Simulation summary

According to HSE06+D3(BJ), LiHgBr3 in C2/m ((001) biaxial strain, ε = -1%) has a frequency of the lowest Γ-point optical mode (negative values denote imaginary frequencies) of 15.64 1/cm. At the PBEsol+D3(BJ) level, AuAlS2 in R-3m (+2% biaxial strain in the (0001) plane, other dimensions held) shows a calculated energy gap of 1.58 eV. According to HISS, AuAg5 in P-62m has a mean density of states in a window of roughly ±0.2 eV centred on E_F of 0.228 states/eV per atom. At the HISS+SOC level, CsBrF6 (caesium hexafluorobromate) in R-3m shows a calculated energy gap of 5.66 eV. At the mBEEF level, HgIn2Se2 in R-3m shows a formation energy of -0.46 eV per atom. At the hybrid DFT (HSE06) level, Au3Ag2 in I4/mmm shows a formation energy of -0.06 eV per atom. According to DFT (r2SCAN), Ba4PI4Br in C2/m has a directionally averaged hole effective mass (harmonic mean) of 1.154 mₑ and a max. Γ phonon freq. (computed cell) of 197.2 1/cm. According to PET-MAD-S 1.6 (machine-learned potential), CsN3 (cesium azide) in R-3m has a frequency of the lowest Γ-point optical mode (negative values denote imaginary frequencies) of 101.0 1/cm. According to DFT (PBEsol), NbGe in P2_13 has an electron-phonon coupling strength λ of 0.392 and a mean free path of electrons at 300 K of 5.837 nm. At the DFT (r2SCAN) level, GaAl2N3 in P-3m1 (sheared by +3.6% between the [0001] and [1-100] axes) shows an E(ε) − E(0) of 6.130 meV per atom and a shear stress τ of 6.312 GPa. At the DFT (PBEsol) level, Zn2MgAl2 in I4/mmm (remark: without LO-TO splitting) shows a highest phonon wavenumber at q = 0 (without LO–TO splitting) of 326 1/cm. At the DFT (PBEsol) level, ordered ZnTe0.25Se0.75 in Cm shows a formation energy of -0.46 eV per atom.